DFT results

rhombohedral Fe4N (space group R-3m) by r²SCAN → crystallographic density Dx 7.25 g cm⁻³, energy relative to competing phases 226 meV per atom, E_coh per atom 4.54 eV per atom, DOS at the Fermi level 0.67 per eV per atom [expt.: Fe4N (roaldite, γ', Pm-3m): density = 7.21 g/cm³]
orthorhombic Nb2TaLiN4(110) (space group Pnnm) by r²SCAN → work function Φ 3.06 eV
orthorhombic RuMg3O5 (space group Cmc21) by r²SCAN → crystallographic density Dx 4.74 g cm⁻³, energy relative to competing phases 92 meV per atom, E_coh per atom 5.14 eV per atom
cubic Co7Ti(331) (space group Fm-3m) by r²SCAN → specific surface energy 2.64 J m⁻²
tetragonal IrScH3 (space group P4/mbm) by r²SCAN → first-step weight loss due to H2 release 1.26 %
Ni2Si (space group Pnma), (210) surface, no spin by r²SCAN → work function Φ 5.03 eV [expt.: Ni2Si (Pnma): work function = 4.94 eV]
triclinic Al2CuSbO6 (space group P-1) by r2SCAN+rVV10 → calculated energy band gap 0.37 eV
trigonal SnSi6 (space group P-3m1) by r²SCAN → volume per atom 21.3 A^3/atom
rhombohedral W5Al12O33 (space group R-3c) by HSE06 → calculated minimum direct energy gap 4.27 eV, calculated electronic band gap Eg with SOC included 3.78 eV
orthorhombic Mn2C(011) (space group Pnnm) by PBEsol → work function Φ 4.43 eV
monoclinic WRu2O6 (space group P21/c) by r²SCAN → E_f -1.60 eV per atom
K2Ag4CdF16 (space group P422) by HSE06 → volume per atom 16.2 A^3/atom
orthorhombic WSe3 (space group P212121) by r2SCAN+rVV10 → magnetic moment 0.00 μB/atom
orthorhombic FeCl2F (space group Immm) by r2SCAN+U+rVV10 → volume per atom 20.8 A^3/atom
rhombohedral TcV2Ti7Na2O22 (space group R-3) by r2SCAN+U → B0 143 GPa
Ba3CaGeN4 (space group P212121) by r²SCAN → crystallographic density Dx 5.17 g cm⁻³, energy relative to competing phases 0 meV per atom, E_coh per atom 4.25 eV per atom